Simulation summary

Task: estimate the DFT-r2SCAN result for Sc2WN4 (space group Fd-3m).
Answer: calculated density 6.43 g cm⁻³ and atomisation energy per atom 6.44 eV per atom

Q: What does DFT-HSE06 give for Na3LiFe4O12 (space group R3, No. 146)?
A: The calculated electronic band gap is 2.29 eV.

Task: estimate the DFT-r2SCAN result for the (115) surface of Hf2Si (space group Fddd).
Answer: surface formation energy 2.46 J/m²

Task: estimate the DFT-r2SCAN result for Cr7Ge (space group R-3m, No. 166).
Answer: largest atomic magnetic moment 2.82 Bohr magnetons, volume magnetization μ0M 0.22 T and magnitude of the spin polarisation of the Fermi-level density of states 93 %

Q: What does r2SCAN+U give for CdInMoO4 (space group Imma, No. 74)?
A: The shear elastic modulus is 41 GPa and the Young modulus is 114 GPa.

Q: What does DFT-r2SCAN give for ThFe2B2 (space group I4/mmm, No. 139) (spin polarisation off)?
A: The calculated density is 9.37 g cm⁻³, the atomisation energy per atom is 5.78 eV per atom and the DOS at EF is 0.583 per eV per atom.

Task: estimate the DFT-r2SCAN result for FeBeSi (space group P4/nmm).
Answer: largest atomic magnetic moment 2.23 Bohr magnetons, volume magnetization μ0M 0.73 T, magnitude of the spin polarisation of the Fermi-level density of states 21 % and energy gain of the FM state over the most stable alternative spin configuration 33 meV per magnetic atom

Task: estimate the r2SCAN+rVV10 result for Al2SnO5 (space group P-3m1, No. 164).
Answer: net magnetic moment μ 0.00 μB per atom

Task: estimate the DFT-r2SCAN result for BaPtTe2 (space group P4/mbm).
Answer: calculated density 7.81 g cm⁻³ and atomisation energy per atom 4.25 eV per atom

Q: What does DFT-r2SCAN give for GdScV2Ge2 (space group I4mm, No. 107)?
A: The volume per atom is 19.4 Å^3/atom.

Q: What does DFT-r2SCAN give for FeCo3 (space group P4/mmm, No. 123)?
A: The energy above the convex hull of competing phases is 15 meV per atom and the DOS at EF is 0.85 per eV per atom.

Task: estimate the DFT-r2SCAN result for CoGa4Al (space group I4/mcm).
Answer: volume per atom 15.3 Å^3/atom

Task: estimate the DFT-PBEsol result for VSi4C5 (space group I-4, No. 82).
Answer: largest atomic magnetic moment 0.67 Bohr magnetons, volume magnetization μ0M 0.11 T, magnitude of the spin polarisation of the Fermi-level density of states 91 % and energy gain of the FM state over the most stable alternative spin configuration 19 meV per magnetic atom

Task: estimate the r2SCAN+rVV10 result for Cu4OI2 (space group P222, No. 16).
Answer: net magnetic moment μ 0.00 μB per atom

Q: What does DFT-r2SCAN give for Fe2AlB2 (space group I41/amd, No. 141)?
A: The calculated density is 5.88 g cm⁻³, the energy above the convex hull of competing phases is 9 meV per atom, the atomisation energy per atom is 5.37 eV per atom and the DOS at EF is 0.16 per eV per atom.

Task: estimate the DFT-r2SCAN result for CsFeSiO4 (space group Pna21, No. 33).
Answer: calculated density 3.85 g cm⁻³, energy above the convex hull of competing phases -28 meV per atom and atomisation energy per atom 5.44 eV per atom

Task: estimate the r2SCAN+rVV10 result for RbAgSnBi2 (space group Pnma, No. 62).
Answer: calculated density 7.34 g cm⁻³, energy above the convex hull of competing phases 66 meV per atom, atomisation energy per atom 2.67 eV per atom and DOS at EF 0.15 per eV per atom

Q: What does DFT-r2SCAN give for Co3SnSi (space group R-3m)?
A: The net magnetic moment μ is 0.00 μB per atom.

Task: estimate the r2SCAN+U result for FeInO3 (space group P63mc, No. 186).
Answer: E_f -1.79 eV per atom

Q: What does DFT-r2SCAN give for Sc2Ge5 (space group Cmmm)?
A: The net magnetic moment μ is 0.00 μB per atom.

Q: What does DFT-r2SCAN give for SrV3In5 (space group P6/mmm, No. 191)?
A: The volume per atom is 23.0 Å^3/atom.

Task: estimate the DFT-r2SCAN result for NiCu6Sn (space group P63/mmc, No. 194).
Answer: calculated density 9.22 g cm⁻³, energy above the convex hull of competing phases 144 meV per atom, atomisation energy per atom 3.82 eV per atom and DOS at EF 0.35 per eV per atom

Task: estimate the r2SCAN+rVV10 result for GeMo2O7 (space group C2/c, No. 15).
Answer: E_f -2.01 eV per atom

Measurements on YFeO3 (Pnma) find a band gap of 2.6 eV (n-type).
Q: What does DFT-HSE06 give for YFeO3 (space group P63cm)?
A: The calculated electronic band gap is 3.07 eV.

Task: estimate the the learned potential PET-MAD, at its own relaxed structure and not DFT's result for Al21Si16 (space group P-3).
Answer: MLIP-relaxed volume 17.78 Å^3/atom, ML-potential energy of formation for structures optimised with the same potential 0.076 eV per atom and formation energy with respect to competing phases, with relaxations and energies from the same ML interatomic potential 76 meV per atom

Q: What does DFT-r2SCAN give for NaRh2NbO6 (space group P-31m, No. 162)?
A: The net magnetic moment μ is 0.00 μB per atom.

Task: estimate the DFT-r2SCAN result for La11CoNiSb10Te (space group P1, No. 1).
Answer: shear elastic modulus 34 GPa and Young modulus 85 GPa

Q: What does DFT-r2SCAN give for Ba2O(O2) (space group I41/amd, No. 141)?
A: The E_f is -2.35 eV per atom.

Q: What does r2SCAN+rVV10 give for CoNi2Zn2P2S2 (space group P1, No. 1) (remark: the magnetic order is undecided)?
A: The net magnetic moment μ is 0.01 μB per atom.

Task: estimate the DFT-r2SCAN result for a (010)-oriented Li2RuTaO6 surface (space group Pc, No. 7).
Answer: surface formation energy 1.34 J/m²

Q: What does DFT-r2SCAN give for BaIr5B3 (space group C2, No. 5)?
A: The E_f is -0.40 eV per atom.

Task: estimate the DFT-r2SCAN result for Cs2Cm2O5 (space group P-1, No. 2) (remark: the magnetic order is undecided).
Answer: largest atomic magnetic moment 6.16 Bohr magnetons, volume magnetization μ0M 0.03 T, magnitude of the spin polarisation of the Fermi-level density of states 36 % and energy gain of the FM state over the most stable alternative spin configuration -3 meV per magnetic atom